| formula | symmetry | case | functional | remark | WF [eV] |
|---|---|---|---|---|---|
| MoSe₂Te₂Zr | Pm, #6 | sheet, 1-layer | r2SCAN+rVV10 | - | 5.00 |
| PtRu₃(100) surface | Imm2, #44 | 4.1-Å-thick slab | DFT (PBEsol) | - | 4.72 |
| Al₃Cu₂(0001) surface | P3̄m1, #164 | 20.2-Å-thick slab | revPBE | - | 4.26 |
| FeMn | - | (101) film, ≈8-Å-thick layer, film plane {111} in the underlying cubic frame, outermost Mn exchanged for Pt | DFT (PBEsol) | doubtful: the cells may be in different spin or electronic states, so their differences needn't come from the stated change | 5.49 |
| V2HfTa2C5 | Immm | (010) surface, 4.4 Å film | DFT (PBEsol) | - | 3.44 |
| CoCrCu(010) surface | Imm2, #44 | 8.7-Å-thick slab | DFT (PBE) | doubtful | 4.46 |
| CoCu₃(110) surface | Pmmm, #47 | 6.1-Å-thick slab | BLYP | - | 4.51 |
| GaInN₄Sc₂(110) surface | P4/mmm, #123 | 6.7-Å-thick slab | DFT (PBEsol) | - | 4.16 |
| CN₃Ti₄(112̄0) surface | R3̄m, #166 | 4.5-Å-thick slab | DFT (r2SCAN) | - | 3.47 |
| Ag₂PdSn(112̄0) surface | P3m1, #156 | 6.1-Å-thick slab | DFT (PBEsol) | - | 4.33 |
| ZrTiSe4 | P2/m | sheet, 4 layers | DFT-LDA | - | 5.63 |
| Ge₄ScTa(110) surface | F222, #22 | 4.5-Å-thick slab | DFT (PBE) | - | 4.10 |
| Ni₃Sn₄(001) surface | C2/m, #12 | 10.2-Å-thick slab | DFT (r2SCAN) | - | 4.38 |
| Fe3Ni2 | R-3m | (0001) surface, 4.0 Å film | DFT (r2SCAN) | - | 4.51 |
| N₅Nb₂Ti₃(110) surface | I4/mmm, #139 | 8.6-Å-thick slab | DFT (PBE) | - | 2.75 |
| In₃La(111) surface | Pm3̄m, #221 | 5.5-Å-thick slab | PBE+D3(BJ) | - | 3.36 |